DFT results

According to r²SCAN, ThCr2Si2-type LaPd2As2 has a magnetization M of 0.00 μB/atom. At the r²SCAN level, PaPt3 [P63/mmc] shows a crystallographic density Dx of 18.84 g cm⁻³, a formation energy ΔEcp relative to the most competing phases of -77 meV per atom, an E_coh of 6.95 eV/atom and a D(EF) of 0.43 per eV per atom.